First-principles data

| formula | system | functional | remark | theoretical smallest direct gap [eV] |
|---|---|---|---|---|
| CdBr₂ (cadmium dibromide) | two-dimensional (2D) nanosheet | rev-vdW-DF2 | - | 3.169 |
| InTe (indium(II) telluride) | two-dimensional (2D) nanosheet | PBE+D3 | - | 1.692 |
| Sb₂Se₂Te | two-dimensional (2D) nanosheet, bilayer, 180° twist, Se on top of Sb | DFT (r2SCAN) | - | 0.572 |
| Bi2Te3 | sheet | PBE+D3(BJ) | - | 1.302 |
| Tl₂O (dithallium oxide) | two-dimensional (2D) nanosheet, two monolayers stacked with a 180° twist, thallium above deeper-lying thallium | DFT-PBE | - | 0.856 |
| Cd2PCl | sheet, two layers, parallel, Cd over Cd | hybrid DFT (HSE06) | - | 0.253 |
| WTe₂ (tungsten(IV) telluride) | two-dimensional (2D) nanosheet, parallel-stacked bilayer, Te on top of Te | hybrid DFT (HSE06) | - | 1.628 |
| BiSbSe₂Te | two-dimensional (2D) nanosheet, bilayer, 180° twist, Se on top of Te | PBE+D3(BJ) | - | 0.660 |
| ZrSSe | sheet, two layers, turned 180°, S over S | DFT-PBE | - | 1.201 |
| MoTe₂ (molybdenum(IV) telluride) | two-dimensional (2D) nanosheet | DFT (r2SCAN) | - | 1.187 |
| InSe (indium(II) selenide) | two-dimensional (2D) nanosheet | HSEsol | - | 2.440 |
| MoSe₂ (molybdenum(IV) selenide) | two-dimensional (2D) nanosheet, bilayer, 180° twist, Se on top of Mo | HSE06@PBE | - | 2.011 |
| SnSe₂ (stannic selenide) | two-dimensional (2D) nanosheet, bilayer, parallel stacking, Se over Sn | rev-vdW-DF2 | - | 0.694 |
| SnBiSbTe₄ | two-dimensional (2D) nanosheet, bilayer, parallel stacking, Te over Sb | GLLB-SC | - | 0.920 |
| BiSbTe₃ | two-dimensional (2D) nanosheet, parallel-stacked bilayer, Te on top of Te | PBE+D3(BJ) | - | 0.807 |
| PtTe₂ (platinum ditelluride) | two-dimensional (2D) nanosheet, 180°-twisted bilayer, Te-on-Te stacking | DFT-PBE | - | 0.601 |
| ScBiSe₂Te | two-dimensional (2D) nanosheet, bilayer, twist angle 180°, Te above subsurface Se | MS2 | doubtful: the gap is so narrow that the bands may be crossed or inverted | 0.019 |
| GeSb₂Se₄ | two-dimensional (2D) nanosheet | hybrid DFT (HSE06) | - | 0.621 |
| SnS₂ (stannic sulfide) | two-dimensional (2D) nanosheet, parallel-stacked bilayer, S on top of S | PBEsol+D3(BJ) | - | 1.746 |
| PbBr₂ (plumbous bromide) | two-dimensional (2D) nanosheet, parallel-stacked bilayer, Br on top of Br | HSE06@PBE | - | 3.732 |
| CdF2 | sheet, two layers, parallel, F over a deeper F | hybrid DFT (HSE06) | - | 5.503 |
| BiSbSe₃ | two-dimensional (2D) nanosheet, 180°-twisted bilayer, Se-on-Se stacking | r2SCAN+rVV10 | - | 0.859 |
| GaS (gallium monosulfide) | two-dimensional (2D) nanosheet | HSE06+D3(BJ) | - | 3.716 |
| Ga2TeSe | sheet, two layers, parallel, Te over Ga | HSE06@PBE | - | 1.617 |